[r²SCAN] CePdAs (P63/mmc): density = 8.17 g/cm³
[r2SCAN+rVV10] K2In2Se3 (C2/m): volume = 31 Å³/atom
[r²SCAN] La2Ru2Si (C2/c): unscreened plasma energy of free electrons = 2.52 eV, least unscreened plasma energy over polarisations = 1.91 eV, lowest plasmon = 12.00 eV, sunlight absorbed by an opaque piece = 45 %, daylight through a 10 nm film = 17 %, width of hyperbolic range = 0.00 eV
[r²SCAN] Rb4Hg3F10 (I4/mmm): distance to the next valence band = 0.00 eV